{"compound": "baddeleyite-type hafnium oxide", "system": "carbon dopant on an oxygen site adjacent to the hydrogen interstitial, O site with 3 Hf ligands, mean bond length 2.08 Å, net spin moment 0 μB when the charge is +3 and 1 μB when it is +2, metastable geometry at charge +3", "method": "r²SCAN + one-dimensional multiphonon theory with HSE06 coupling", "remark": "it has rearranged away from the named sites; one charge is never the lowest (negative U); the carrier changes its orbital on the way; one vibration describes it poorly; from an extrapolated curve; near or past the s-wave limit, so it only shows fast capture; such values missed their lab check badly, and real capture can be far faster", "direct multiphonon capture cross-section at 300 K (electron capture at charge +3) [cm²]": 4.4e-14}